Simulation summary

Within ωB97M-V/SMD//B3LYP-D4, the cleavage of the Si–Si bond in the Si cluster model Si(SiH3)(OH)2-SiH3 by aqueous OH⁻ (3 added explicit waters, c(etchant) = 1 mol/L, along the associative path) (remark: this method missed its lab check) is found to have a G(product complex) − G(separated reactants) at 25 °C of -125.6 kJ/mol.
Within PBE0-D3(BJ)//ωB97X-D3(BJ), gaseous MoCl3(OMe) (name: trichloro(methoxo)molybdenum) (remark: the singlet is spin-contaminated, so the true gap is probably about twice this) is found to have a singlet–triplet splitting ΔEST (singlet minus triplet, no ZPE) of 0.35 eV.
Within r²SCAN+rVV10, the reaction O-H* + HfCp(NMe2)3 → O-Hf(C5H5)(NMe2)2* + HNMe2 (HfCp(NMe2)3 = (cyclopentadienyl)tris(dimethylamido)hafnium) at a full inhibitor layer of methanethiol (bound by MeSH + OH* → CH3S* + H2O; 3.3 per nm²), less one molecule per cell, on amorphous HfO2 with 6.7 OH per nm² (1.19 nm² cell) (remark: one patch of a glass that a learned potential made) is found to have a reacting H-N distance at the transition state of 1.02 Å, a reacting Hf-O distance at the transition state of 3.30 Å, a reacting O-H distance at the transition state of 2.16 Å and a reacting Hf-N distance at the transition state of 2.29 Å.
Within optB88-vdW//rev-vdW-DF2, cyclo-C(CH3)(NCH3)N(CH3)SiH adsorbed on Ir(111) (remark: the same calculation in rev-vdW-DF2 missed its lab check; a bond is so stretched that an adsorbate may be little more than its pieces; some starts fell apart, so it may be short-lived) is found to have an E_f (vs. CH4(g), NH3(g), SiH4(g), H2(g)) of 1.85 eV.
Within HSE06, a Zn_Hf center in ordered Hf0.5Zr0.5O2 in #65 (Δμi = 0 for all elements, relative to the elemental phases) (remark: a hybrid suits this metal reservoir poorly; not checked against measurements) is found to have a formation energy with the Fermi level at midgap of 7.27 eV, a stable charge state q at midgap EF of -2 e and a charge-state -2 formation energy (EF at the VB maximum) of 12.58 eV.
the gas-phase reaction MnBr(CO)5 → MnBr(CO)4 + CO was studied in PBE0-D3(BJ), where its length of the Mn-C bond to the dissociating ligand before dissociation equals 1.856 Å, its cumulative Wiberg-Mayer bond order of the leaving ligand to the remaining fragment equals 0.71, its relaxed force constant of the cleaved bond, before cleavage equals 227 N/m, its q_Bader(leaving ligand) in the reactant equals -0.09 e and its bond snapping energy (electronic, unrelaxed fragments) equals 165 kJ/mol.
A H_i center in AlN (N↑ − N↓ equivalent to 0 μB at q = +1 and 1 μB at q = 0, higher-lying local minimum at q = +1) was studied in HSE06 (remark: one charge is never the lowest (negative U); such values missed their lab check), where its reorganization energy in charge state +1, from the optimized geometry of charge state 0 equals 3.54 eV.
Within r²SCAN-D4//ωB97X-D3(BJ), the formation of the WF2⁺/OH⁻ ion pair in electron collisions with free WF2(OH) molecules (remark: not checked against measurements; a ground state's spin is unsure) is found to have a thermodynamic threshold energy at 0 K of 11.25 eV.